Calculated properties

According to G0W0@ωB97X-D3(BJ)//ωB97X-D3(BJ), gaseous MoO2Cl(OEt) (name: chloro(ethoxo)dioxomolybdenum) (remark: not checked against measurements) has a binding energy of occupied level 1 (counted from the highest, with levels of like energy grouped) of 11.6 eV, a binding energy of occupied level 2 (counted from the highest, with levels of like energy grouped) of 11.8 eV, a binding energy of occupied level 3 (counted from the highest, with levels of like energy grouped) of 12.1 eV, a binding energy of occupied level 4 (counted from the highest, with levels of like energy grouped) of 12.8 eV, a binding energy of occupied level 5 (counted from the highest, with levels of like energy grouped) of 13.8 eV and a binding energy of occupied level 6 (counted from the highest, with levels of like energy grouped) of 14.2 eV.
According to hybrid DFT (HSE06), a pair made of N on the O site and Ag on the Zn site in wurtzite zinc(II) oxide (charge +2, spin 1, about Cs symmetry, nucleus: N with 1 O at 1.26 Å, 1 Zn at 2.05 Å and 1 Ag at 2.13 Å, part of the defect and with the most spin) has an isotropic ¹⁴N hyperfine coupling a of 20.2 MHz, an axial ¹⁴N hyperfine coupling b (A∥ = a + 2b) of -16.6 MHz, a quadrupole coupling eQVzz/h of ¹⁴N of 2.02 MHz, a field-gradient asymmetry η of 0.61, a net spin on the atom (in its Voronoi cell) of 1.132 electrons and a net s spin on the atom (in its PAW sphere) of 0.028 electrons.
According to r2SCAN+rVV10, an isolated Ru atom on Pt(111) precovered with 1/4 monolayer of I (remark: this method missed its lab check on metal adatoms; the adatom is metastable, as it's lower once it enters or rearranges the surface; functionals disagree on its spin; the slab's magnetism may be an artefact; the added element's arrangement is assumed) has an adsorption energy from the free atom (negative if bound) of -5.398 eV.
At the binary-encounter-Bethe (BEB) theory on G0W0 levels//ωB97X-D3(BJ) level, gaseous Rh(PF3)3 (name: tris(trifluorophosphine)rhodium) (remark: not checked against measurements) shows a peak total electron-impact ionization cross section of 23.9 Å² and an electron energy at the peak of the ionization cross section of 102 eV.